Relaxed structures from a DFT study of an ordered monolayer of the carboxylic acid C7HF5O2 (R-COOH → RCOO* + H*, R = pentafluorophenyl, H* on a surface anion) on bare rutile SnO2(110)

They can include metastable forms, forms that only their symmetry keeps from distorting, and reference structures, such as a clean host or a free molecule. Many lattices were held, and may come from another functional. Learned potentials proposed many of the starting structures, and made any amorphous part.

A slab (14 C, 10 F, 2 H, 52 O and 24 Sn atoms), relaxed in rev-vdW-DF2 with the first 36 atoms held:
102
Lattice="-9.0874 1.8329 0 1.2239 -7.3316 0 0 0 42" pbc="T T F"
O -0.701 -4.583 1
O -7.167 -0.917 1
O -4.546 0.916 1
Sn -2.011 -5.499 2.164
Sn 0.61 -3.666 2.164
Sn -5.856 0 2.164
O -5.841 -5.604 2.286
O -3.22 -3.771 2.286
O -7.269 -3.562 2.285
O -0.599 -1.938 2.286
O -4.648 -1.729 2.285
O -2.027 0.104 2.285
Sn -5.245 -3.666 2.57
Sn -2.623 -1.833 2.57
Sn -0.002 0 2.57
O -0.701 -4.583 3.616
O -7.167 -0.917 3.616
O -4.546 0.916 3.616
O -5.245 -3.666 4.556
O -2.624 -1.833 4.556
O -0.003 0 4.556
Sn -0.701 -4.582 5.634
Sn -7.167 -0.917 5.634
Sn -4.546 0.916 5.634
O -1.258 -6.576 5.745
O -2.765 -4.422 5.744
O -7.725 -2.91 5.745
O -0.144 -2.589 5.744
O -5.103 -1.077 5.745
O -6.61 1.077 5.744
Sn -6.555 -4.582 5.898
Sn -3.934 -2.749 5.898
Sn -1.313 -0.916 5.898
O -5.245 -3.666 7.166
O -2.623 -1.833 7.166
O -0.002 0 7.166
O -0.685 -4.598 7.77
O -7.155 -0.936 7.777
O -4.538 0.898 7.769
Sn -2.006 -5.504 9.092
O -3.186 -3.828 9.15
O -0.554 -1.987 9.14
Sn -8.471 -1.837 9.097
Sn -5.853 -0.012 9.094
O -5.805 -5.656 9.19
O -7.293 -3.524 9.243
Sn -2.613 -1.843 9.237
O -4.679 -1.695 9.207
O -2.051 0.149 9.197
Sn -5.232 -3.678 9.26
Sn 0.002 -0.012 9.257
O -3.345 -6.406 10.433
O -0.706 -4.548 10.439
O -7.18 -0.898 10.472
O -5.207 -3.689 11.338
O -2.568 -1.895 11.259
O -9.039 1.716 11.324
O -1.218 -6.593 12.385
Sn -0.707 -4.608 12.511
O -2.765 -4.453 12.504
O -5.093 -1.07 12.532
Sn -7.145 -0.946 12.548
Sn -4.498 0.891 12.498
Sn -6.542 -4.617 12.607
O -7.737 -2.948 12.567
Sn -3.87 -2.734 12.669
O -0.098 -2.654 12.743
Sn -1.334 -0.974 12.675
O -6.556 1.048 12.759
O -2.63 -1.819 13.948
O 1.213 -7.304 13.969
O -5.274 -3.643 14.005
H -5.753 -2.943 14.52
O -2.891 -6.262 14.624
O -0.994 -4.946 14.655
O -6.874 -1.342 14.656
H -8.665 1.239 14.66
C -1.905 -5.669 15.185
C -7.316 -0.706 15.705
O -8.023 0.314 15.72
F -4.675 -1.752 16.274
F 0.578 -6.093 16.587
C -1.808 -5.894 16.659
F -4.177 -5.699 16.945
C -6.911 -1.324 17.013
C -5.626 -1.834 17.235
C -0.576 -6.145 17.281
C -2.959 -5.969 17.457
F -0.005 -2.808 17.933
C -7.821 -1.404 18.076
C -5.255 -2.403 18.45
C -0.496 -6.506 18.624
F -4 -2.866 18.635
C -2.893 -6.299 18.807
F 0.698 -6.785 19.183
C -7.473 -1.978 19.296
C -1.657 -6.58 19.391
C -6.186 -2.48 19.485
F -5.241 0.977 19.552
F -8.382 -2.075 20.286
F -5.844 -3.037 20.656
F -2.812 0.416 20.687

A slab (14 C, 10 F, 2 H, 52 O and 24 Sn atoms), relaxed in rev-vdW-DF2 with the first 36 atoms held:
102
Lattice="7.8635 5.4987 0 -3.8451 5.4987 0 0 0 42" pbc="T T F"
O 0.697 4.582 1
O 3.318 6.415 1
O 5.939 8.248 1
Sn -0.614 3.666 2.164
Sn 2.007 5.498 2.164
Sn 4.628 7.331 2.164
O 0.594 1.937 2.285
O 3.216 3.77 2.285
O -1.823 5.394 2.286
O 5.837 5.603 2.285
O 0.799 7.226 2.286
O 3.42 9.059 2.286
Sn 2.619 1.833 2.57
Sn 5.24 3.666 2.57
Sn 7.861 5.499 2.57
O 0.697 4.582 3.616
O 3.318 6.415 3.616
O 5.939 8.248 3.616
O 2.619 1.833 4.556
O 5.24 3.666 4.556
O 7.861 5.499 4.556
Sn 0.696 4.582 5.634
Sn 3.317 6.415 5.634
Sn 5.939 8.248 5.634
O 0.139 2.589 5.745
O 2.76 4.421 5.745
O -1.367 4.743 5.744
O 5.381 6.254 5.745
O 1.254 6.576 5.744
O 3.875 8.409 5.744
Sn 1.308 0.917 5.898
Sn 3.929 2.749 5.898
Sn 6.551 4.582 5.898
O 2.619 1.833 7.166
O 5.24 3.666 7.166
O 7.861 5.499 7.166
O -1.924 2.763 7.768
O 0.686 4.59 7.776
O 3.309 6.423 7.768
Sn -0.61 3.673 9.096
O 3.171 3.817 9.148
Sn 2 5.498 9.097
Sn 4.626 7.336 9.086
O 0.568 1.987 9.205
Sn 5.231 3.67 9.241
O -1.791 5.357 9.232
O 5.807 5.657 9.168
O 0.826 7.178 9.181
O 3.452 9.021 9.197
Sn 2.624 1.841 9.266
Sn 7.857 5.505 9.254
O -1.904 2.75 10.425
O 3.319 6.392 10.428
O 0.701 4.569 10.48
O -0.028 0.04 11.325
O 2.64 1.888 11.341
O 5.175 3.687 11.263
O 3.868 8.429 12.388
O 5.382 6.285 12.476
Sn 3.321 6.435 12.492
Sn 5.909 8.258 12.485
Sn 1.311 0.947 12.597
Sn 0.689 4.599 12.57
Sn 6.49 4.565 12.618
O -1.388 4.735 12.611
O 1.268 6.574 12.586
O 0.091 2.612 12.7
Sn 3.976 2.792 12.743
O 2.744 4.466 12.706
O -0.04 0.063 13.957
O -1.25 7.312 13.978
O 1.455 9.182 13.961
O 3.634 6.726 14.618
H 2.153 2.389 14.732
O 0.509 4.794 14.668
O 5.449 8.149 14.658
H -3.545 5.102 14.754
C 4.47 7.507 15.18
C 0.858 4.173 15.743
O 1.536 3.129 15.85
F 0.877 7.026 16.205
F -3.105 4.566 16.506
C 4.219 7.725 16.64
C 0.338 4.83 16.992
F 3.649 5.429 16.992
C 0.334 6.224 17.144
C 4.31 8.995 17.22
C 3.739 6.688 17.456
F -0.265 2.721 17.952
C -0.191 4.069 18.042
C -0.168 6.836 18.29
F 3.732 2.677 18.432
C 3.898 9.251 18.524
C 3.352 6.915 18.775
F 3.956 10.5 19.023
C -0.716 4.664 19.186
C -0.704 6.053 19.312
C 3.417 8.203 19.307
F 2.904 5.898 19.536
F -1.255 3.906 20.165
F -1.199 6.635 20.416
F 3.019 8.433 20.566

A slab (14 C, 10 F, 2 H, 52 O and 24 Sn atoms), relaxed in rev-vdW-DF2 with the first 36 atoms held:
102
Lattice="-9.0874 1.8329 0 1.2239 -7.3316 0 0 0 42" pbc="T T F"
O -0.701 -4.583 1
O -7.167 -0.917 1
O -4.546 0.916 1
Sn -2.011 -5.499 2.164
Sn 0.61 -3.666 2.164
Sn -5.856 0 2.164
O -5.841 -5.604 2.286
O -3.22 -3.771 2.286
O -7.269 -3.562 2.285
O -0.599 -1.938 2.286
O -4.648 -1.729 2.285
O -2.027 0.104 2.285
Sn -5.245 -3.666 2.57
Sn -2.623 -1.833 2.57
Sn -0.002 0 2.57
O -0.701 -4.583 3.616
O -7.167 -0.917 3.616
O -4.546 0.916 3.616
O -5.245 -3.666 4.556
O -2.624 -1.833 4.556
O -0.003 0 4.556
Sn -0.701 -4.582 5.634
Sn -7.167 -0.917 5.634
Sn -4.546 0.916 5.634
O -1.258 -6.576 5.745
O -2.765 -4.422 5.744
O -7.725 -2.91 5.745
O -0.144 -2.589 5.744
O -5.103 -1.077 5.745
O -6.61 1.077 5.744
Sn -6.555 -4.582 5.898
Sn -3.934 -2.749 5.898
Sn -1.313 -0.916 5.898
O -5.245 -3.666 7.166
O -2.623 -1.833 7.166
O -0.002 0 7.166
O -0.687 -4.601 7.777
O -7.159 -0.936 7.771
O -4.532 0.9 7.77
O -5.808 -5.663 9.15
Sn -2.004 -5.503 9.093
O -3.175 -3.82 9.139
Sn 0.615 -3.678 9.097
Sn -5.852 -0.008 9.095
Sn -5.234 -3.678 9.236
O -7.3 -3.529 9.209
O -0.563 -1.99 9.189
O -4.671 -1.684 9.197
O -2.051 0.141 9.245
Sn -2.619 -1.845 9.259
Sn -9.078 1.821 9.261
O -3.328 -6.378 10.437
O -7.189 -0.91 10.439
O -0.716 -4.563 10.471
O -5.185 -3.733 11.257
O -2.57 -1.95 11.328
O -9.057 1.809 11.34
O -5.062 -1.095 12.384
Sn -0.678 -4.612 12.545
O -7.714 -2.905 12.529
Sn -7.116 -0.948 12.509
Sn -4.555 0.894 12.505
O -6.616 1.04 12.506
O -1.273 -6.613 12.565
Sn -1.3 -0.95 12.615
Sn -6.492 -4.57 12.664
O -2.716 -4.484 12.746
Sn -3.955 -2.807 12.677
O -0.089 -2.618 12.765
O -5.25 -3.662 13.941
O 1.192 -7.301 14.011
O -2.639 -1.797 13.979
H 0.698 -6.602 14.516
O -4.845 0.559 14.63
O -0.385 -5.009 14.655
H -2.181 -2.409 14.661
O -6.729 -0.775 14.652
C -5.741 -0.164 15.188
C -0.799 -4.345 15.697
O -1.466 -3.299 15.702
F -2.254 0.179 16.338
F -6.118 -2.66 16.571
C -5.579 -0.33 16.664
F -3.811 -5.35 16.96
C -0.411 -4.946 17.018
C -0.568 -6.309 17.291
C -5.736 -1.581 17.278
C -5.181 0.744 17.474
F 0.278 -2.817 17.855
C 0.05 -4.132 18.06
C -0.317 -6.841 18.553
C -5.463 -1.768 18.631
F -1.769 -0.815 18.803
C -4.943 0.58 18.836
F -5.578 -2.992 19.185
C 0.337 -4.648 19.321
C -5.071 -0.683 19.415
C 0.142 -6.007 19.572
F -3.349 -5.7 19.597
F -8.277 -2.013 20.294
F -4.818 -0.85 20.721
F 0.393 -6.509 20.79

A slab (7 C, 5 F, 1 H, 34 O and 16 Sn atoms), relaxed in rev-vdW-DF2 with the first 24 atoms held:
63
Lattice="5.2423 3.6658 0 -3.8451 5.4987 0 0 0 42" pbc="T T F"
O 0.697 4.582 1
O 3.318 6.415 1
Sn -0.614 3.666 2.164
Sn 2.007 5.498 2.164
O 0.594 1.937 2.285
O 3.216 3.77 2.285
O -1.823 5.394 2.286
O 0.799 7.226 2.286
Sn 2.619 1.833 2.57
Sn 5.24 3.666 2.57
O 0.697 4.582 3.616
O 3.318 6.415 3.616
O 2.619 1.833 4.556
O 5.24 3.666 4.556
Sn 0.696 4.582 5.634
Sn 3.317 6.415 5.634
O 0.139 2.589 5.745
O 2.76 4.421 5.745
O -1.367 4.743 5.744
O 1.254 6.576 5.744
Sn 1.308 0.917 5.898
Sn 3.93 2.749 5.898
O 2.619 1.833 7.166
O 5.24 3.666 7.166
O 0.701 4.596 7.77
O 3.303 6.415 7.764
Sn -0.617 3.666 9.063
Sn 2.006 5.502 9.11
Sn 2.614 1.834 9.238
O 0.556 1.984 9.157
O 3.188 3.822 9.199
O -1.796 5.345 9.183
O 0.835 7.189 9.214
Sn -0.001 0.009 9.282
O -1.895 2.754 10.432
O 0.677 4.557 10.442
O 2.573 1.838 11.264
O 0.015 0.053 11.373
O 1.257 6.579 12.398
O 2.761 4.433 12.488
Sn 0.697 4.589 12.51
Sn 3.304 6.408 12.493
Sn 3.895 2.728 12.625
Sn 1.356 0.961 12.715
O 0.101 2.618 12.738
O -1.364 4.707 12.701
O 5.209 3.691 14.023
O -1.17 7.339 13.951
O 0.972 4.895 14.633
O 2.826 6.262 14.656
H -3.484 5.016 14.763
C 1.832 5.656 15.187
F -2.609 4.412 16.557
C 1.623 5.894 16.65
F 0.534 3.779 16.984
C 2.038 7.087 17.266
C 0.95 4.964 17.464
C 1.806 7.349 18.612
C 0.714 5.209 18.815
F -3.043 4.85 19.158
C 1.142 6.404 19.392
F 0.078 4.292 19.57
F 0.912 6.645 20.691

A slab (7 C, 5 F, 1 H, 34 O and 16 Sn atoms), relaxed in rev-vdW-DF2 with the first 24 atoms held:
63
Lattice="-6.4663 3.6658 0 -5.2423 -3.6658 0 0 0 42" pbc="T T F"
O -7.167 -0.917 1
O -4.546 0.916 1
Sn -5.856 0 2.164
Sn -3.235 1.833 2.164
O -4.648 -1.729 2.285
O -9.686 -0.105 2.286
O -2.027 0.104 2.285
O -7.065 1.728 2.286
Sn -2.623 -1.833 2.57
Sn -0.002 0 2.57
O -7.167 -0.917 3.616
O -4.546 0.916 3.616
O -2.624 -1.833 4.556
O -0.003 0 4.556
Sn -7.167 -0.917 5.634
Sn -4.546 0.916 5.634
O -5.103 -1.077 5.745
O -9.231 -0.756 5.744
O -2.482 0.756 5.745
O -6.61 1.077 5.744
Sn -3.934 -2.749 5.898
Sn -1.313 -0.916 5.898
O -2.623 -1.833 7.166
O -0.002 0 7.166
O -7.168 -0.926 7.767
O -4.548 0.93 7.768
Sn -5.857 0 9.071
Sn -3.236 1.834 9.103
O -4.673 -1.679 9.186
O -9.646 -0.147 9.19
Sn -0.003 0.001 9.237
O -2.068 0.149 9.184
O -7.041 1.679 9.194
Sn -2.625 -1.831 9.282
O -7.142 -0.915 10.437
O -4.567 0.908 10.439
O -5.248 -3.661 11.264
O -2.629 -1.819 11.371
O -9.218 -0.75 12.447
Sn -7.166 -0.947 12.501
O -2.493 0.745 12.484
Sn -4.547 0.937 12.505
Sn -3.975 -2.771 12.669
O -5.112 -1.037 12.697
O -6.604 1.026 12.701
Sn -7.729 2.771 12.671
O -6.452 3.653 13.949
O -2.646 -1.786 14.015
O -7.597 -1.104 14.662
O -4.205 1.18 14.653
H -8.767 1.416 14.805
C -8.547 -1.77 15.2
C -8.632 -1.676 16.693
F -8.228 0.688 16.659
F -3.812 -0.351 16.919
C -8.465 -0.454 17.355
C -3.672 0.866 17.48
C -8.583 -0.34 18.736
C -3.778 0.954 18.866
F -8.444 0.855 19.34
C -8.859 -1.477 19.496
F -4.032 -0.145 19.603
F -8.97 -1.383 20.829

A slab (7 C, 5 F, 1 H, 34 O and 16 Sn atoms), relaxed in rev-vdW-DF2 with the first 24 atoms held:
63
Lattice="5.2423 3.6658 0 -3.8451 5.4987 0 0 0 42" pbc="T T F"
O 0.697 4.582 1
O 3.318 6.415 1
Sn -0.614 3.666 2.164
Sn 2.007 5.498 2.164
O 0.594 1.937 2.285
O 3.216 3.77 2.285
O -1.823 5.394 2.286
O 0.799 7.226 2.286
Sn 2.619 1.833 2.57
Sn 5.24 3.666 2.57
O 0.697 4.582 3.616
O 3.318 6.415 3.616
O 2.619 1.833 4.556
O 5.24 3.666 4.556
Sn 0.696 4.582 5.634
Sn 3.317 6.415 5.634
O 0.139 2.589 5.745
O 2.76 4.421 5.745
O -1.367 4.743 5.744
O 1.254 6.576 5.744
Sn 1.308 0.917 5.898
Sn 3.93 2.749 5.898
O 2.619 1.833 7.166
O 5.24 3.666 7.166
O 0.705 4.593 7.77
O 3.305 6.411 7.764
Sn -0.614 3.665 9.062
Sn 2.008 5.499 9.11
Sn 2.617 1.831 9.237
O 0.558 1.982 9.162
O 3.19 3.82 9.203
O -1.794 5.343 9.176
O 0.837 7.187 9.211
Sn 0.002 0.006 9.281
O -1.895 2.758 10.429
O 0.677 4.558 10.443
O 2.583 1.823 11.263
O 0.025 0.042 11.374
O 1.263 6.574 12.411
O 2.768 4.427 12.469
Sn 0.703 4.585 12.514
Sn 3.31 6.405 12.487
Sn 0.054 8.22 12.622
Sn 1.361 0.955 12.716
O 0.108 2.611 12.727
O -1.357 4.702 12.716
O -1.171 7.342 13.95
O 5.218 3.673 14.033
O 1.023 4.851 14.639
O 2.88 6.214 14.643
H 1.78 8.609 14.724
C 1.961 5.511 15.195
C 1.99 5.464 16.688
F 0.957 3.296 16.765
F -2.257 3.979 16.862
C 1.488 4.356 17.396
C 2.543 6.51 17.448
C 1.558 4.287 18.786
C 2.614 6.455 18.836
F 1.087 3.204 19.435
F -2.106 3.816 19.534
C 2.123 5.336 19.509
F 2.189 5.272 20.846

A slab (14 C, 10 F, 2 H, 84 O and 40 Sn atoms), relaxed in rev-vdW-DF2 with the first 60 atoms held:
150
Lattice="4.0184 10.9975 0 -9.0874 1.8329 0 0 0 42" pbc="T T F"
O -4.546 0.916 1
O -1.925 2.749 1
O 0.697 4.582 1
O -5.77 8.248 1
O -3.148 10.081 1
Sn -3.235 1.833 2.164
Sn -0.614 3.666 2.164
Sn 2.007 5.498 2.164
Sn -4.459 9.164 2.164
Sn -1.838 10.997 2.164
O -7.065 1.728 2.286
O 0.594 1.937 2.285
O -4.444 3.561 2.286
O -1.823 5.394 2.286
O -5.872 5.603 2.285
O 0.799 7.226 2.286
O -3.251 7.436 2.285
O -0.63 9.269 2.285
O -5.668 10.892 2.286
O 1.992 11.102 2.285
Sn -0.002 0 2.57
Sn -6.468 3.666 2.57
Sn -3.847 5.499 2.57
Sn -1.226 7.331 2.57
Sn 1.395 9.164 2.57
O -4.546 0.916 3.616
O -1.924 2.749 3.616
O 0.697 4.582 3.616
O -5.77 8.248 3.616
O -3.148 10.08 3.616
O -0.003 0 4.556
O -6.469 3.666 4.556
O -3.848 5.499 4.556
O -1.226 7.332 4.556
O 1.395 9.165 4.556
Sn -4.546 0.916 5.634
Sn -1.925 2.749 5.634
Sn 0.696 4.582 5.634
Sn -5.77 8.248 5.634
Sn -3.149 10.081 5.634
O -2.482 0.756 5.745
O 0.139 2.589 5.745
O -3.989 2.91 5.744
O -1.367 4.743 5.744
O -6.327 6.254 5.745
O 1.254 6.576 5.744
O -3.706 8.087 5.745
O -1.085 9.92 5.745
O -5.213 10.242 5.744
O -2.591 12.075 5.744
Sn -7.779 2.749 5.898
Sn -5.158 4.582 5.898
Sn -2.537 6.415 5.898
Sn 0.084 8.248 5.898
Sn 2.706 10.081 5.898
O -0.002 0 7.166
O -6.468 3.666 7.166
O -3.847 5.499 7.166
O -1.226 7.331 7.166
O 1.395 9.164 7.166
O -3.152 10.083 7.748
O -4.533 0.938 7.765
O -1.938 2.75 7.765
O 0.712 4.579 7.769
O -5.793 8.239 7.763
Sn -4.472 9.159 9.034
Sn -1.828 11.005 9.042
Sn -3.234 1.837 9.113
Sn -0.614 3.667 9.059
Sn 2.003 5.496 9.125
O -0.665 9.324 9.142
O -7.041 1.669 9.172
O 0.552 1.974 9.179
O -4.407 3.523 9.206
Sn -6.474 3.662 9.239
O -1.789 5.354 9.197
O -5.896 5.653 9.208
O 0.829 7.173 9.174
O -3.29 7.487 9.174
O -5.63 10.851 9.199
O 1.962 11.152 9.208
Sn -0.004 0.001 9.286
Sn -3.84 5.505 9.281
Sn -1.227 7.34 9.263
Sn 1.39 9.16 9.259
O -1.9 2.761 10.424
O 0.675 4.55 10.44
O -5.734 8.277 10.436
O -3.147 10.072 10.383
O -0.567 11.902 10.444
O -6.504 3.629 11.264
O -1.27 7.43 11.303
O 1.364 9.148 11.292
O -3.805 5.532 11.369
O -5.026 12.791 11.388
O -2.487 0.765 12.43
O -3.985 2.922 12.428
O -6.316 6.267 12.415
O 1.246 6.566 12.403
Sn -3.143 10.065 12.379
Sn -4.548 0.939 12.521
Sn -1.94 2.748 12.481
Sn 0.712 4.574 12.516
Sn -5.799 8.258 12.507
Sn -5.199 4.564 12.62
O 0.101 2.607 12.714
Sn -7.741 2.778 12.723
O -1.352 4.706 12.669
Sn -2.469 6.453 12.703
O -1.133 9.968 12.708
Sn 2.649 10.051 12.663
O -5.16 10.231 12.699
O -2.605 12.017 12.745
O -3.74 8.131 12.77
Sn 0.084 8.254 12.765
O -6.433 3.688 13.941
O -3.839 5.457 14.012
O -1.204 7.308 13.994
O 1.413 9.176 13.973
O 4.001 10.988 14.04
O -4.183 1.163 14.646
O -2.277 2.461 14.617
O 1.008 4.906 14.628
O -6.174 8.002 14.638
H -4.231 5.99 14.733
H -0.353 0.518 14.795
C 1.756 5.834 15.095
C -3.216 1.8 15.185
C 1.202 6.646 16.205
F -5.961 9.931 16.321
F -0.83 5.351 16.352
F -0.752 1.73 16.657
C -3.153 1.767 16.673
C -0.119 6.444 16.67
C 1.861 7.809 16.661
F -5.536 1.726 16.905
C -1.919 1.786 17.342
C -4.314 1.726 17.464
C -0.76 7.372 17.482
C 1.227 8.731 17.484
F -2.031 7.165 17.88
C -0.09 8.524 17.884
F 1.883 9.838 17.894
C -1.834 1.778 18.729
F -0.704 9.427 18.667
C -4.246 1.728 18.855
F -0.637 1.757 19.342
C -3.004 1.754 19.487
F -5.371 1.709 19.591
F -2.933 1.74 20.827

A slab (14 C, 10 F, 2 H, 84 O and 40 Sn atoms), relaxed in rev-vdW-DF2 with the first 60 atoms held:
150
Lattice="-14.3298 -1.8329 0 1.2239 -7.3316 0 0 0 42" pbc="T T F"
O -3.322 -6.416 1
O -12.409 -4.583 1
O -0.701 -4.583 1
O -9.788 -2.75 1
O -7.167 -0.917 1
Sn -4.632 -7.332 2.164
Sn -2.011 -5.499 2.164
Sn -11.099 -3.666 2.164
Sn 0.61 -3.666 2.164
Sn -8.477 -1.833 2.164
O -8.462 -7.437 2.286
O -12.511 -7.227 2.285
O -0.803 -7.227 2.285
O -5.841 -5.604 2.286
O -9.89 -5.394 2.285
O -3.22 -3.771 2.286
O -7.269 -3.561 2.285
O -12.307 -1.938 2.286
O -0.599 -1.938 2.286
O -4.648 -1.729 2.285
Sn -10.487 -7.332 2.57
Sn -7.866 -5.499 2.57
Sn -5.245 -3.666 2.57
Sn -2.623 -1.833 2.57
Sn -0.002 0 2.57
O -3.322 -6.416 3.616
O -12.409 -4.583 3.616
O -0.701 -4.583 3.616
O -9.788 -2.75 3.616
O -7.167 -0.917 3.616
O -10.487 -7.331 4.556
O -7.866 -5.498 4.556
O -5.245 -3.666 4.556
O -2.624 -1.833 4.556
O -0.003 0 4.556
Sn -3.322 -6.415 5.634
Sn -12.41 -4.582 5.634
Sn -0.701 -4.582 5.634
Sn -9.788 -2.749 5.634
Sn -7.167 -0.916 5.634
O -8.007 -8.088 5.744
O -12.967 -6.576 5.745
O -1.258 -6.576 5.745
O -5.386 -6.255 5.744
O -10.346 -4.743 5.745
O -2.765 -4.422 5.744
O -7.725 -2.91 5.745
O -11.852 -2.589 5.744
O -0.144 -2.589 5.744
O -5.103 -1.077 5.745
Sn -11.798 -8.248 5.898
Sn -9.176 -6.415 5.898
Sn -6.555 -4.582 5.898
Sn -3.934 -2.749 5.898
Sn -1.313 -0.916 5.898
O -10.487 -7.332 7.166
O -7.866 -5.499 7.166
O -5.245 -3.666 7.166
O -2.623 -1.833 7.166
O -0.002 0 7.166
O -0.709 -4.572 7.749
O -3.348 -6.414 7.763
O -12.397 -4.56 7.763
O -9.802 -2.749 7.77
O -7.154 -0.921 7.769
Sn -13.706 -5.488 9.04
Sn -2.023 -5.503 9.034
Sn -4.639 -7.331 9.108
O -12.555 -7.176 9.133
Sn -11.099 -3.66 9.128
Sn -8.484 -1.831 9.065
O -8.429 -7.472 9.203
O -0.848 -7.181 9.182
O -5.814 -5.654 9.193
O -9.923 -5.34 9.189
O -3.18 -3.809 9.198
Sn -5.247 -3.663 9.239
O -7.304 -3.517 9.186
O -12.281 -1.989 9.175
O -0.571 -1.985 9.209
O -4.67 -1.671 9.2
Sn -10.496 -7.33 9.257
Sn 1.221 -7.326 9.261
Sn -7.872 -5.492 9.284
Sn -2.621 -1.829 9.283
O -3.296 -6.388 10.438
O -12.44 -4.62 10.446
O -0.701 -4.593 10.377
O -9.758 -2.734 10.44
O -7.178 -0.938 10.434
O -10.543 -7.33 11.287
O 1.164 -7.238 11.3
O -5.236 -3.663 11.269
O -7.872 -5.487 11.371
O -2.584 -1.848 11.388
Sn -0.688 -4.596 12.37
O -11.868 -2.597 12.363
Sn -3.349 -6.398 12.502
O -5.393 -6.252 12.463
O -10.341 -4.733 12.456
Sn -12.394 -4.577 12.534
Sn -9.817 -2.744 12.515
O -5.099 -1.06 12.468
Sn -7.158 -0.915 12.493
O -7.973 -8.103 12.677
O -13.022 -6.535 12.739
Sn -9.239 -6.452 12.662
O -1.295 -6.532 12.743
Sn -6.53 -4.54 12.674
O -2.705 -4.43 12.712
O -7.762 -2.876 12.707
Sn -3.971 -2.77 12.676
O -0.152 -2.642 12.687
Sn -1.255 -0.879 12.705
Sn -11.8 -8.249 12.758
O -5.232 -3.676 13.95
O -10.476 -7.333 13.967
O -7.906 -5.461 14.004
O -14.312 -1.866 13.988
O -2.62 -1.844 14.029
O -12.128 -4.204 14.643
O -10.246 -2.902 14.625
O -5.624 -7.893 14.66
O -3.634 -6.721 14.659
H -7.604 -5.931 14.807
H -2.949 -1.367 14.818
C -11.387 -3.257 15.094
C -4.634 -7.303 15.202
C -11.942 -2.433 16.197
F -8.788 -8.319 16.292
F -13.979 -3.714 16.361
C -10.063 -8.587 16.622
C -4.637 -7.293 16.7
C -13.267 -2.616 16.656
F -6.809 -6.307 16.76
F -3.673 -0.911 16.788
C -12.688 -8.991 17.432
C -3.54 -7.756 17.429
C -10.702 -7.629 17.399
C -5.743 -6.827 17.414
C -12.022 -7.824 17.797
F 0.366 -7.35 17.825
F -10.052 -6.504 17.761
F -12.644 -6.898 18.542
C -3.543 -7.779 18.821
C -5.768 -6.826 18.805
C -4.664 -7.311 19.509
F -6.836 -6.354 19.472
F -3.712 -0.924 19.503
F -4.677 -7.322 20.85
